First-principles data

- low-density amorphous structure of InGaZnO4 at 4.75 grams per cubic centimetre, Zn atom (neighbours O at 1.91, 1.94 and 2.21 Å; H at 1.55 Å; nearest metal Zn at 2.77 Å; 1.55 Å from the defect) at an O vacancy holding one H (charge -1; as H on metal; the missing O was bonded to 2 In and 1 Zn; nearest metals In at 2.1 Å, In at 2.1 Å, Zn at 2.2 Å, Zn at 2.7 Å and Zn at 3.6 Å): r2SCAN ΔSCF (remark: not checked against measurements; a learned potential made the glass; metals trap two of the electrons, and in HSE06 such forms are almost never as stable as charge +1; without the cell's charged background, about 0.2 eV higher per unit of positive charge) core-level Zn 2p binding-energy shift (relative to its element's mean in the defect-free film) -0.32 eV
- slab model of the orthorhombic Pca21 Hf0.5Zr0.5O2 (100) surface (free-standing, 5 cation layers), polarization along the c axis, alternating Hf/Zr layers, bare surfaces: r2SCAN+rVV10 (remark: not checked against measurements) polar displacement in the film's middle as a share of the bulk's (along the bulk's direction) 74 %, polar displacement of the cations relative to the anions in the film's middle (in-plane magnitude) 0.214 Å, polar displacement of the cations relative to the anions in the film's middle (toward the positive face) 0.006 Å
- the gas-phase reaction AlHCl2 → AlHCl + Cl: a collision-limit estimate on ωB97M(2)//PBE0-D3(BJ) with Lindemann falloff (remark: not checked against measurements) log10 of an upper bound on the rate constant in s⁻¹ (300 °C, in 100 Pa of N2) -31.4
- initially bare GaN(10-10), after adsorbing 4.1 HCl per nm², reaction HCl(g) → HCl(surface, split or whole), 0.99 nm² cell: RPA@PBEsol//r2SCAN+rVV10 (remark: not checked against measurements) mean reaction energy (from zero up to this coverage) -3.05 eV